First-principles data

We ran WC on a (100) slab of cadmium tin selenide CdSn4Se5 (space group I4/m) (9.3-Å-thick slab) and found that its ionization potential is 4.45 eV. We ran PBEsol+D3(BJ) on a (11-20) slab of indium sulfide In2S3 (space group R-3c) (6.6-Å-thick slab) and found that its ionization potential is 6.01 eV. We ran HISS+SOC on a (110) slab of rubidium sodium iodide RbNa4I5 (space group C2/m) (8.8-Å-thick slab) and found that its ionization potential is 6.57 eV. When a (11-20) slab of potassium zinc antimonide KZnSb (space group P-6m2) (4.5-Å-thick slab) is calculated with HSE06, the ionization potential is 3.55 eV. We ran r2SCAN+rVV10 on a 2D sheet of calcium mercury iodide Ca2HgI4 (space group R-3m) (2-layer-thick film) and found that its ionization potential is 6.29 eV. When the (100) surface of Cs2PbBrI3 (space group Immm) (8.8 Å film) is calculated with HSE06, the ionization potential is 5.50 eV. We ran MS0 on the (11-20) surface of MgCd4S3Se2 (space group R3m) (8.3 Å film) and found that its ionization potential is 6.06 eV. We ran r2SCAN+rVV10 on the (010) surface of Y3Sc2AlN6 (space group C2/m) (14.7 Å film) and found that its ionization potential is 2.97 eV. When a 2D sheet of HfSeHBr (space group R3m) (1L) is calculated with rev-vdW-DF2 (remark: doubtful), the ionization potential is 6.35 eV. When a (110) slab of scandium indium telluride Sc3In2Te6 (space group C2/m) (11.9-Å-thick slab) is calculated with HSE06, the ionization potential is 4.85 eV. We ran SG4 on the (100) surface of InAl2NP2 (space group Imm2) (7.5 Å film) and found that its ionization potential is 5.44 eV. When a SrSbO2Cl(100) slab (space group Cmcm) (5.6-Å-thick slab) is calculated with HSE12, the ionization potential is 7.05 eV. We ran r2SCAN+rVV10 on the (010) surface of MgZn3O4 (space group Cmcm) (7.8 Å film) and found that its ionization potential is 5.11 eV. We ran r2SCAN on a (010) slab of cesium thallium antimonide Cs2TlSb (space group Imm2) (9.4-Å-thick slab) and found that its ionization potential is 2.16 eV. When the (001) surface of GeSiO4 (space group P21/c) (9.4 Å film) is calculated with PBEsol, the ionization potential is 7.21 eV. When a CaZnAsH(11-20) slab (space group R-3m) (4.1-Å-thick slab) is calculated with HISS, the ionization potential is 5.23 eV. We ran r2SCAN on a (110) slab of cesium silver rhodium fluoride Cs2AgRhF6 (space group Fm-3m) (12.4-Å-thick slab) and found that its ionization potential is 5.38 eV. We ran r2SCAN+D4 on a (11-20) slab of indium aluminum phosphide In3AlP4 (space group R-3m) (3.8-Å-thick slab) and found that its ionization potential is 4.73 eV. We ran TASK on a 2D sheet of Au2BrI (space group P42cm) (2-layer-thick film) (remark: doubtful) and found that its ionization potential is 4.28 eV. When a 2D sheet of Sn2SSe3 (space group P-1) (1L) is calculated with optB88-vdW, the ionization potential is 6.33 eV. When a Ga2GeSe(110) slab (space group I-42d) (6.1-Å-thick slab) is calculated with vdW-DF-cx, the ionization potential is 4.74 eV. When the (001) surface of SrPb2F6 (space group Immm) (12.4 Å film) is calculated with HSE06, the ionization potential is 7.10 eV. When a (110) slab of francium nickel sulfide Fr2Ni3S4 (space group Fmmm) (5.1-Å-thick slab) is calculated with r2SCAN, the ionization potential is 2.92 eV. We ran PBEsol on a Sn2STe(010) slab (space group Pmc21) (4.6-Å-thick slab) and found that its ionization potential is 5.24 eV.